DFT results

Ta₃W₂B₅ (space group C2/c, No. 15) was studied in a learned potential, harmonic, on a structure that the potential relaxed and DFT didn't, where its minimum optical mode frequency at Γ from a machine-learning force field (MLFF, imaginary modes negative) equals 137 1/cm, its MLIP highest zone-center phonon frequency without the non-analytical correction equals 683 1/cm, its lowest cell-doubling zone-boundary phonon frequency (MLIP, imaginary modes shown as negative) equals 82 1/cm, its most negative phonon frequency (MLIP, 0 if no imaginary modes) equals 0 1/cm, its phonon ω_max (MLIP) equals 689 1/cm and its average phonon frequency from a machine-learning interatomic potential equals 370 1/cm. Bi2MgO6 (space group P42/mnm) was studied in r2SCAN meta-GGA, where its bulk modulus equals 142 GPa. Within G0W0@r2SCAN (with r2SCAN's spin-orbit coupling added), Ca2OBr2 (space group P21/m) is found to have a calculated G0W0+SOC direct band gap of 6.25 eV and a calculated G₀W₀+SOC gap difference E_g(direct) − E_g(fundamental) of 0.00 eV. Within r2SCAN meta-GGA, ReRu₂Al₃Ge₂ (space group P4/mmm, No. 123) is found to have a shear elastic modulus of 136 GPa and an elastic modulus of 334 GPa. InAl₃As₄ (space group I-42m, No. 121) (temperature: 300) was studied in Boltzmann equation in r2SCAN, where its κ_l,avg at T = 300 K (r²SCAN) equals 28.4 W/m·K, its r2SCAN BTE phonon thermal conductivity κ_ph in the direction of poorest heat conduction at 300 K equals 25.60 W/m·K, its max/min LTC anisotropy at 300 K (DFT-r2SCAN + BTE) equals 1.16, its r2SCAN BTE mode-averaged phonon linewidth normalized by frequency at 300 K equals 0.35 % and its relative coherence contribution to the lattice thermal conductivity at 300 K (BTE, r2SCAN) equals 0.32 %. Within r2SCAN meta-GGA, Sc₂Mg₄N (space group P-3m1, No. 164) is found to have a theoretical density of 2.40 g cm⁻³, an E_compound − E_competing phases of 19 meV atom⁻¹, a cohesive energy of 3.44 eV per atom and a DOS(E_F) of 0.58 per eV per atom. Within r2SCAN meta-GGA, Nb₃Be₂Si₂ (space group Immm, No. 71) (spin-orbit: if heavy) is found to have an electrical resistivity due to phonon scattering at 300 K in the direction of highest conductivity (r²SCAN plus any spin-orbit coupling correction) of 16.40 μΩ-cm, a maximum-to-minimum directional resistivity ratio from r2SCAN with any spin-orbit coupling correction of 1.21, a Ziman resistivity ρ_e-ph at T = 77 K (r²SCAN plus SOC correction, if any) of 1.79 μΩ-cm, a (1/ρ)(dρ/dT) of the phonon-limited resistivity at 300 K in r2SCAN with any SOC correction of 0.406 % per K, a r2SCAN Drude scattering time τ of electrons at 300 K, including any SOC correction of 17.3 fs and a ħω_p (r2SCAN, incl. any SOC correction) of 3.99 eV. Pb₃W₂O₉ (space group R-3m, No. 166) was studied in r2SCANh (remark: without LO-TO splitting), where its ω_max(Γ) equals 901 1/cm. SnONH (space group P21/m) (temperature: 300) was studied in r2SCAN+rVV10, where its c-axis κ_lat at 300 K from first-principles Boltzmann transport (r²SCAN) equals 13.09 W/m·K. Within r2SCAN meta-GGA, a Ca₂Sc₄O₇(-112) slab (space group P-1, No. 2) is found to have a surface energy σ of 0.83 J/m2. Mg₂Ni₉Ga₈ (space group P6/mmm, No. 191) was studied in r2SCAN meta-GGA, where its theoretical density equals 7.42 g cm⁻³, its E_compound − E_competing phases equals -2 meV atom⁻¹, its cohesive energy equals 3.96 eV per atom and its DOS(E_F) equals 0.35 per eV per atom. Within r2SCAN+rVV10, for the best-conducting or the mean polarisation, InSb4Te7 (space group P-3m1) (remark: above a zero of ε1 at 0.22 eV that is too damped to count) is found to have a lowest plasmon excitation energy (polarization-averaged or polarized along the best-conducting direction) of 16.09 eV. Within r2SCAN+rVV10, AlTe (space group R-3m, No. 166) is found to have a theoretical density of 4.08 g cm⁻³, an E_compound − E_competing phases of 5 meV atom⁻¹ and a cohesive energy of 3.55 eV per atom. TlCu₃S₂ (space group P2₁/c, No. 14) was studied in HSE06 hybrid DFT, where its calculated VBM–CBM gap equals 1.19 eV. Within HSE06 hybrid DFT, AgAuInAlTe₄ (space group I-4, No. 82) is found to have a calculated VBM–CBM gap of 1.05 eV. Within r2SCAN+U, TiB₂O₅ (space group R3m, No. 160) is found to have an average volume per atom of 9.8 Å³ per atom. Within r2SCAN meta-GGA, the (11-21) surface of Li2MgGa4 (space group P63/mmc) is found to have a surface energy σ of 0.78 J/m2. Within r2SCAN+rVV10, KSe₃ (space group C2, No. 5) is found to have a calculated Kane parameter E_p for the transition across the lowest direct bandgap of 0.40 eV. BeCN₂ (space group I-42d, No. 122) was studied in r2SCAN+rVV10, where its shear elastic modulus equals 56 GPa and its elastic modulus equals 145 GPa. Sr₆BiS₂ClF₁₀ (space group I4mm, No. 107) was studied in HSE06 hybrid DFT, where its calculated VBM–CBM gap equals 1.34 eV. CuGaGeTe₄ (space group I-4, No. 82) was studied in HSE06 hybrid DFT, where its average volume per atom equals 30.2 Å³ per atom. Within r2SCAN meta-GGA, a BaSnGe(001) slab (space group Pnma, No. 62) is found to have a surface energy σ of 0.40 J/m2. Within r2SCAN+rVV10, TlSn2Br5 (space group I4/mcm) is found to have a bulk modulus of 19 GPa. Within r2SCAN+U, ScAl₂MoO₆ (space group R-3m, No. 166) is found to have a bulk modulus of 213 GPa. Within r2SCAN meta-GGA, CsReO₄ (space group Pnma, No. 62) is found to have a bulk modulus of 16 GPa. Ti₂CuC (space group P6₃/mmc, No. 194) was studied in r2SCAN meta-GGA, where its bulk modulus equals 143 GPa. Within r2SCAN meta-GGA, Ca3CdO4 (space group Pm-3m) (temperature: 300) is found to have a c-axis κ_lat at 300 K from first-principles Boltzmann transport (r²SCAN) of 12.40 W/m·K. Within r2SCAN+rVV10, Li₂CdSi (space group F-43m, No. 216) is found to have an average volume per atom of 15.8 Å³ per atom. Within DD-r2SCANH with spin-orbit coupling, BaTiO(TeO₃)₂ (space group Ama2, No. 40) is found to have a calculated VBM–CBM gap of 3.73 eV. Within r2SCAN+rVV10, RbNaAl₂Te₄ (space group C2/c, No. 15) is found to have a theoretical density of 4.02 g cm⁻³, an E_compound − E_competing phases of 24 meV atom⁻¹ and a cohesive energy of 3.30 eV per atom. Within DFT (PBEsol), NbBe₂C₂ (space group P6₃/mmc, No. 194) is found to have an Allen–Dynes logarithmic average frequency of 33.7 meV, a clean-limit London penetration depth of 70 nm, a superconducting coherence length in the clean limit of 19 nm, a superconducting gap anisotropy on the Fermi surface of 40 % and a product λ⟨ω²⟩ of EPC constant and mean square phonon frequency of 1611 meV². Within r2SCAN meta-GGA, BeCo₂N₂ (space group Pm, No. 6) (spin-paired calculation) is found to have a theoretical density of 6.07 g cm⁻³, a cohesive energy of 4.54 eV per atom and a DOS(E_F) of 0.441 per eV per atom.